DFT results

thermal ALD of ruthenium films on the Ru(10-15) substrate by sequential exposures to [Ru(acac)3] and N2H4, doses: 10 Pa for 2 s then 100 Pa for 10 s, with 5 s purges, acac: acetylacetonate
functional: a mean-field microkinetic model on optB88-vdW//rev-vdW-DF2 (worse than guessing on published processes)
remark: this model missed its lab check; every site acts as a step edge in the model; the precursor already loosens a ligand as it lands; the model has no sink for the precursor's carbon, so any that stays limits growth; no sign that the precursor is stable
top of the ALD temperature window over a 50 to 400 °C sweep: 400 °C